Calculated properties

Crystal & System & Functional & Remark & Result \\
\hline
gaseous ZrCl(OH)2 & name: chlorodihydroxozirconium & G0W0@ωB97X-D3(BJ)//ωB97X-D3(BJ) & not checked against measurements & BE of occupied level 1 (levels counted from the highest, degeneracies grouped) 7.0 eV; BE of occupied level 2 (levels counted from the highest, degeneracies grouped) 11.4 eV; BE of occupied level 3 (levels counted from the highest, degeneracies grouped) 11.5 eV; BE of occupied level 4 (levels counted from the highest, degeneracies grouped) 11.9 eV; BE of occupied level 5 (levels counted from the highest, degeneracies grouped) 12.3 eV; BE of occupied level 6 (levels counted from the highest, degeneracies grouped) 12.6 eV \\
gaseous Me2S2 & name: dimethyl disulfide & G0W0@ωB97X-D3(BJ)//ωB97X-D3(BJ) & - & BE of occupied level 1 (levels counted from the highest, degeneracies grouped) 9.0 eV; BE of occupied level 2 (levels counted from the highest, degeneracies grouped) 9.2 eV; BE of occupied level 3 (levels counted from the highest, degeneracies grouped) 11.5 eV; BE of occupied level 4 (levels counted from the highest, degeneracies grouped) 12.6 eV; BE of occupied level 5 (levels counted from the highest, degeneracies grouped) 13.7 eV; BE of occupied level 6 (levels counted from the highest, degeneracies grouped) 14.8 eV \\
gaseous GeH3(SMe) & name: (methanethiolato)germane & G0W0@ωB97X-D3(BJ)//ωB97X-D3(BJ) & - & BE of occupied level 1 (levels counted from the highest, degeneracies grouped) 9.2 eV; BE of occupied level 2 (levels counted from the highest, degeneracies grouped) 10.9 eV; BE of occupied level 3 (levels counted from the highest, degeneracies grouped) 12.2 eV; BE of occupied level 4 (levels counted from the highest, degeneracies grouped) 12.6 eV; BE of occupied level 5 (levels counted from the highest, degeneracies grouped) 13.3 eV; BE of occupied level 6 (levels counted from the highest, degeneracies grouped) 15.2 eV \\
gaseous Mo(OEt) & name: ethoxomolybdenum & G0W0@ωB97X-D3(BJ)//ωB97X-D3(BJ) & not checked against measurements & BE of occupied level 1 (levels counted from the highest, degeneracies grouped) 7.4 eV; BE of occupied level 2 (levels counted from the highest, degeneracies grouped) 7.4 eV; BE of occupied level 3 (levels counted from the highest, degeneracies grouped) 8.1 eV; BE of occupied level 4 (levels counted from the highest, degeneracies grouped) 8.5 eV; BE of occupied level 5 (levels counted from the highest, degeneracies grouped) 9.8 eV; BE of occupied level 6 (levels counted from the highest, degeneracies grouped) 10.1 eV \\
gaseous NbO(OH)(OiPr)2 & name: hydroxodiisopropoxooxoniobium & G0W0@ωB97X-D3(BJ)//ωB97X-D3(BJ) & not checked against measurements & BE of occupied level 1 (levels counted from the highest, degeneracies grouped) 10.3 eV; BE of occupied level 2 (levels counted from the highest, degeneracies grouped) 10.6 eV; BE of occupied level 3 (levels counted from the highest, degeneracies grouped) 11.0 eV; BE of occupied level 4 (levels counted from the highest, degeneracies grouped) 11.6 eV; BE of occupied level 5 (levels counted from the highest, degeneracies grouped) 12.2 eV; BE of occupied level 6 (levels counted from the highest, degeneracies grouped) 12.5 eV \\
gaseous GaCl2(PH3) & name: dichloro(phosphine)gallium & G0W0@ωB97X-D3(BJ)//ωB97X-D3(BJ) & not checked against measurements & BE of occupied level 1 (levels counted from the highest, degeneracies grouped) 8.1 eV; BE of occupied level 2 (levels counted from the highest, degeneracies grouped) 10.9 eV; BE of occupied level 3 (levels counted from the highest, degeneracies grouped) 11.2 eV; BE of occupied level 4 (levels counted from the highest, degeneracies grouped) 11.4 eV; BE of occupied level 5 (levels counted from the highest, degeneracies grouped) 11.7 eV; BE of occupied level 6 (levels counted from the highest, degeneracies grouped) 12.0 eV \\
gaseous ZrClBr3 & name: tribromochlorozirconium & G0W0@ωB97X-D3(BJ)//ωB97X-D3(BJ) & not checked against measurements & BE of occupied level 1 (levels counted from the highest, degeneracies grouped) 11.1 eV; BE of occupied level 2 (levels counted from the highest, degeneracies grouped) 11.9 eV; BE of occupied level 3 (levels counted from the highest, degeneracies grouped) 12.4 eV; BE of occupied level 4 (levels counted from the highest, degeneracies grouped) 12.8 eV; BE of occupied level 5 (levels counted from the highest, degeneracies grouped) 12.8 eV; BE of occupied level 6 (levels counted from the highest, degeneracies grouped) 13.5 eV \\
gaseous RuO2Cl2 & name: dichlorodioxoruthenium & G0W0@ωB97X-D3(BJ)//ωB97X-D3(BJ) & not checked against measurements & BE of occupied level 1 (levels counted from the highest, degeneracies grouped) 10.5 eV; BE of occupied level 2 (levels counted from the highest, degeneracies grouped) 11.8 eV; BE of occupied level 3 (levels counted from the highest, degeneracies grouped) 12.0 eV; BE of occupied level 4 (levels counted from the highest, degeneracies grouped) 12.4 eV; BE of occupied level 5 (levels counted from the highest, degeneracies grouped) 13.3 eV; BE of occupied level 6 (levels counted from the highest, degeneracies grouped) 13.4 eV \\
gaseous OsO & name: osmium monoxide & G0W0@ωB97X-D3(BJ)//ωB97X-D3(BJ) & not checked against measurements; a ground state's spin is unsure; spin-contaminated; lacks the spin-orbit correction & BE of occupied level 1 (levels counted from the highest, degeneracies grouped) 8.8 eV; BE of occupied level 2 (levels counted from the highest, degeneracies grouped) 9.2 eV; BE of occupied level 3 (levels counted from the highest, degeneracies grouped) 14.6 eV; BE of occupied level 4 (levels counted from the highest, degeneracies grouped) 15.3 eV; BE of occupied level 5 (levels counted from the highest, degeneracies grouped) 29.9 eV \\
gaseous CrCp(CO)2(NO) & name: dicarbonyl(cyclopentadienyl)(nitrosyl)chromium & G0W0@ωB97X-D3(BJ)//ωB97X-D3(BJ) & not checked against measurements & BE of occupied level 1 (levels counted from the highest, degeneracies grouped) 7.6 eV; BE of occupied level 2 (levels counted from the highest, degeneracies grouped) 8.3 eV; BE of occupied level 3 (levels counted from the highest, degeneracies grouped) 8.4 eV; BE of occupied level 4 (levels counted from the highest, degeneracies grouped) 9.8 eV; BE of occupied level 5 (levels counted from the highest, degeneracies grouped) 13.5 eV; BE of occupied level 6 (levels counted from the highest, degeneracies grouped) 14.1 eV \\
gaseous ZrCl3I & name: trichloroiodozirconium & G0W0@ωB97X-D3(BJ)//ωB97X-D3(BJ) & not checked against measurements & BE of occupied level 1 (levels counted from the highest, degeneracies grouped) 10.5 eV; BE of occupied level 2 (levels counted from the highest, degeneracies grouped) 11.6 eV; BE of occupied level 3 (levels counted from the highest, degeneracies grouped) 12.1 eV; BE of occupied level 4 (levels counted from the highest, degeneracies grouped) 12.4 eV; BE of occupied level 5 (levels counted from the highest, degeneracies grouped) 12.9 eV; BE of occupied level 6 (levels counted from the highest, degeneracies grouped) 13.6 eV \\
gaseous Ti(tBu)(OMe)3 & name: (tert-butyl)trimethoxotitanium & G0W0@ωB97X-D3(BJ)//ωB97X-D3(BJ) & not checked against measurements & BE of occupied level 1 (levels counted from the highest, degeneracies grouped) 8.1 eV; BE of occupied level 2 (levels counted from the highest, degeneracies grouped) 10.3 eV; BE of occupied level 3 (levels counted from the highest, degeneracies grouped) 10.6 eV; BE of occupied level 4 (levels counted from the highest, degeneracies grouped) 11.0 eV; BE of occupied level 5 (levels counted from the highest, degeneracies grouped) 11.4 eV; BE of occupied level 6 (levels counted from the highest, degeneracies grouped) 12.8 eV \\
gaseous HfF(OH)3 & name: fluorotrihydroxohafnium & G0W0@ωB97X-D3(BJ)//ωB97X-D3(BJ) & not checked against measurements & BE of occupied level 1 (levels counted from the highest, degeneracies grouped) 11.7 eV; BE of occupied level 2 (levels counted from the highest, degeneracies grouped) 12.0 eV; BE of occupied level 3 (levels counted from the highest, degeneracies grouped) 12.2 eV; BE of occupied level 4 (levels counted from the highest, degeneracies grouped) 12.7 eV; BE of occupied level 5 (levels counted from the highest, degeneracies grouped) 14.3 eV; BE of occupied level 6 (levels counted from the highest, degeneracies grouped) 14.8 eV \\
gaseous Sn(OH)(iPr-amd) & name: (N,N'-diisopropylacetamidinato)(hydroxo)tin & G0W0@ωB97X-D3(BJ)//ωB97X-D3(BJ) & - & BE of occupied level 1 (levels counted from the highest, degeneracies grouped) 8.2 eV \\
gaseous Te(CF3) & name: (trifluoromethyl)tellurium & G0W0@ωB97X-D3(BJ)//ωB97X-D3(BJ) & not checked against measurements & BE of occupied level 1 (levels counted from the highest, degeneracies grouped) 9.0 eV; BE of occupied level 2 (levels counted from the highest, degeneracies grouped) 9.4 eV; BE of occupied level 3 (levels counted from the highest, degeneracies grouped) 10.5 eV; BE of occupied level 4 (levels counted from the highest, degeneracies grouped) 12.2 eV; BE of occupied level 5 (levels counted from the highest, degeneracies grouped) 15.4 eV; BE of occupied level 6 (levels counted from the highest, degeneracies grouped) 16.0 eV \\
gaseous Zr(NHtBu)(OMe)3 & name: (tert-butylamido)trimethoxozirconium & G0W0@ωB97X-D3(BJ)//ωB97X-D3(BJ) & not checked against measurements & BE of occupied level 1 (levels counted from the highest, degeneracies grouped) 8.3 eV; BE of occupied level 2 (levels counted from the highest, degeneracies grouped) 9.9 eV; BE of occupied level 3 (levels counted from the highest, degeneracies grouped) 10.2 eV; BE of occupied level 4 (levels counted from the highest, degeneracies grouped) 10.9 eV; BE of occupied level 5 (levels counted from the highest, degeneracies grouped) 11.0 eV; BE of occupied level 6 (levels counted from the highest, degeneracies grouped) 12.0 eV \\